DFT results

1. orthorhombic KY2CuS4 [Cmcm, No. 63]: r2SCAN meta-GGA bulk elastic modulus 58 GPa